First-principles data

crystal & system & method & remark & result \\
\hline
oxygen vacancy (V_O) close to the interface between amorphous Al$_{2}$O$_{3}$ and amorphous InGaZnO$_{4}$ & a-Al$_{2}$O$_{3}$ side of interface 2, d = 1.4 Å & TASK & one site in one model; one charge is only metastable; a nearby site is lower; a lower state of another sort isn't counted; a lower structure may be missing; the same calculation in HSE06 missed its lab check & ε(+2/+1) − E$_{VBM}$, a-InGaZnO$_{4}$ 3.84 eV; ε(+2/0) − E$_{VBM}$, a-InGaZnO$_{4}$ 2.77 eV \\
V_O–2H complex near the interface of a-SiO$_{2}$ on a-InGaZnO$_{4}$ & a-InGaZnO$_{4}$ side of interface 2, d = 0.7 Å & HISS & one site in one model; one charge is only metastable; the same calculation in HSE06 missed its lab check & ε(+2/0) − E$_{VBM}$, a-InGaZnO$_{4}$ 3.75 eV \\